DFT results

At the HSE06 hybrid DFT level, P_N (next to 2 Al, 3 In and 1 Sc) in Sc₂In₃AlN₆ (P2/m, monoclinic) (1-in-12 replacement) (remark: doubtful: it includes the strain energy of another functional's geometry) shows a substitution energy of 2.2 eV.
According to DFT (PBEsol), S_O (next to 2 Ir and 1 Mg) in MgIrO₄ (Pnc2, orthorhombic) (1-in-16 replacement) has a substitution energy of 1.8 eV.
At the r2SCAN meta-GGA level, W substituting for Zn (site 2 of 2) in Zn3V2O8 (Cmce) (1 in 6) shows a substitution energy of 1.5 eV.
At the SG4 level, Ti-site vanadium in Zr₂TiC₃ (I4/mmm, tetragonal) (1-in-5 replacement) shows a substitution energy of 1.2 eV.
At the r2SCAN+rVV10 level, Al_Si in LaMn₂BSi₂ (P4/mmm, tetragonal) (1-in-8 replacement) (remark: doubtful) shows a substitution energy of 0.3 eV.
According to DFT (PBEsol), Mg_Zn (site 1 of 2) in Cd₄Zn₂STe₅ (P1, triclinic) (1-in-6 replacement) has a substitution energy of -0.9 eV.
According to r2SCAN meta-GGA, Ni_Ru in YRu₂GeP (I4mm, tetragonal) (1-in-10 replacement) has a substitution energy of 0.5 eV.
At the vdW-DF2 level, Hf_La in BaLa₂ZnS₅ (I4/mcm, tetragonal) (1-in-8 replacement) (remark: doubtful: it includes the strain energy of another functional's geometry) shows a substitution energy of 3.8 eV.
At the r2SCAN+SOC level, P_C in SnSi₄CGe₄ (I-4m2, tetragonal) (1-in-5 replacement) shows a substitution energy of -3.1 eV.
At the r2SCAN+rVV10 level, As_Te (9-fold site) in WSnS₂Te₂ (Cm, monoclinic) (1-in-12 replacement) (remark: doubtful: the cells may differ in a second way, such as a distortion that only some of them made, so their differences needn't come from the stated change) shows a substitution energy of 0.1 eV.
At the DFT-LDA level, Al_Sn (next to 3 Ge and 1 Sn) in Sn₃Ge₃Si₂ (Pm, monoclinic) (1-in-12 replacement) (remark: doubtful: it includes the strain energy of another functional's geometry) shows a substitution energy of 0.1 eV.
At the r2SCAN meta-GGA level, C_B in BaAg₂BSe₄ (I-42m, tetragonal) (1-in-4 replacement) shows a substitution energy of 2.5 eV.